Computed values

When a neutral native molybdenum interstitial in rhombohedral MoSe2 (36-atom supercell, Se-rich conditions) is calculated with r2SCAN+rVV10 (remark: doubtful: it includes the strain energy of another functional's geometry), the formation energy E_f is 5.88 eV. We ran PBEsol on neutral antisite gallium on the zinc sublattice in Zn2GaAl3O8 (R-3m) (28-site supercell, all Δμ = 0 relative to the elemental phases) and found that its formation energy E_f is 1.52 eV. When a neutral native germanium interstitial in Ge3Si5 (P3m1) (32-atom supercell, Ge-rich conditions) is calculated with vdW-DF (remark: doubtful: it includes the strain energy of another functional's geometry), the formation energy E_f is 4.20 eV. When neutral antisite lithium on the tantalum sublattice in ferroelectric LiTaO3 (40-site supercell, all Δμ = 0 relative to the elemental phases) is calculated with MACE-MPA-0+D3(BJ) (machine-learned potential), the formation energy E_f is 12.72 eV. When neutral antisite indium on the phosphorus sublattice in AlIn3P4 (P-43m) (32-site supercell, all Δμ = 0 relative to the elemental phases) is calculated with PBE+D3(BJ) (remark: doubtful: it includes the strain energy of another functional's geometry), the formation energy E_f is 2.99 eV. When neutral interstitial hydrogen in Zr2CS MAX phase (32-site supercell, all Δμ = 0 relative to the elemental phases) is calculated with AM05 (remark: doubtful: it includes the strain energy of another functional's geometry), the formation energy E_f is 1.08 eV. When a neutral Pb-on-Se antisite in Pb2SSe (R-3m) (28-atom cell, from the pure elements) is calculated with PET-OMat-S (machine-learned potential), the formation energy E_f is 2.87 eV. We ran PBEsol on a neutral Ge-on-W antisite in W2Ge3 (I4/mmm) (25-atom cell, Ge-rich) and found that its formation energy E_f is 1.98 eV. When a neutral Cs vacancy (site 1 of 3) in Cs5RbCl6 (P-3m1) (36-atom cell, from the pure elements) is calculated with MACE-MPA-0 (machine-learned potential), the formation energy E_f is 3.11 eV. When a neutral C vacancy in HfZrCN (P3m1) (36-atom cell, from the pure elements) is calculated with PBE (remark: doubtful: it includes the strain energy of another functional's geometry), the formation energy E_f is 0.73 eV. When a neutral Li interstitial in SnSi4C5 (P3m1) (30-atom cell, from the pure elements) is calculated with PBE+D3(BJ) (remark: doubtful: it includes the strain energy of another functional's geometry), the formation energy E_f is 1.66 eV. When a neutral palladium vacancy defect in FeCoPd (I4mm) (27-site supercell, all Δμ = 0 relative to the elemental phases) is calculated with MACE-MPA-0 (machine-learned potential) (remark: doubtful: it relaxed to a cell whose proportions differ from the given one's by over 8%), the formation energy E_f is 1.73 eV. When neutral antisite sulfur on the selenium sublattice in CdZnSSe (Pmc21) (32-site supercell, all Δμ = 0 relative to the elemental phases) is calculated with PET-OMat-S (machine-learned potential), the formation energy E_f is -0.14 eV. When a neutral Nb-on-Ta antisite in Li2TaNbO6 (R3) (40-atom cell, from the pure elements) is calculated with r2SCAN+rVV10 (remark: doubtful: it includes the strain energy of another functional's geometry), the formation energy E_f is 0.59 eV. When a neutral hafnium vacancy defect in HfTa2C3 (P-3m1) (24-site supercell, all Δμ = 0 relative to the elemental phases) is calculated with PBEsol, the formation energy E_f is 6.57 eV. We ran PET-MAD-S 1.6+D3(BJ) (machine-learned potential) on a neutral Se-on-S antisite in Ga4Se3S (P3m1) (32-atom cell, from the pure elements) and found that its formation energy E_f is 0.24 eV. When a neutral silicon vacancy defect in Ta2Si (I4/mcm) (24-atom supercell, Si-rich conditions) is calculated with PBE (remark: doubtful: it includes the strain energy of another functional's geometry), the formation energy E_f is 2.95 eV. When neutral antisite germanium on the tin sublattice in SnSi2Ge3 (P3m1) (24-site supercell, all Δμ = 0 relative to the elemental phases) is calculated with r2SCAN, the formation energy E_f is -0.30 eV. When a neutral C interstitial in TiSiC2 (R3m) (28-atom cell, from the pure elements) is calculated with PET-OMat-S+D3(BJ) (machine-learned potential), the formation energy E_f is 1.48 eV. We ran PET-MAD-S 1.6 (machine-learned potential) on a neutral scandium vacancy defect in ScTaB4 (Pmmm) (24-site supercell, all Δμ = 0 relative to the elemental phases) and found that its formation energy E_f is 3.69 eV. We ran LDA on neutral interstitial hydrogen in NbSi2 (P3212) (27-atom supercell, Nb-rich conditions) (remark: doubtful: it includes the strain energy of another functional's geometry) and found that its formation energy E_f is 0.37 eV. We ran TPSS on a neutral Se vacancy (site 3 of 3) in Mo4SSe3Te4 (Pm) (24-atom cell, from the pure elements) (remark: doubtful: it includes the strain energy of another functional's geometry) and found that its formation energy E_f is 3.22 eV. When neutral interstitial hydrogen in NbSiC2 (P63mc) (32-site supercell, all Δμ = 0 relative to the elemental phases) is calculated with PBE, the formation energy E_f is -0.14 eV. We ran MACE-MPA-0 (machine-learned potential) on a neutral oxygen vacancy defect (next to 1 Ti) in Pb2ZrTiO6 (P4mm) (30-site supercell, all Δμ = 0 relative to the elemental phases) and found that its formation energy E_f is 4.62 eV.